Calculated properties

In3AlO6 [R3]; revPBE; calculated bandgap 1.65 eV